At the r²SCAN level, RbNaNb<sub>2</sub>O<sub>6</sub> in Amm2, #38 shows an atomic volume of 13.2 Å³/atom.
According to r²SCAN, ThTe in P6<sub>3</sub>/mmc, #194 has a heat of formation of -1.24 eV atom⁻¹.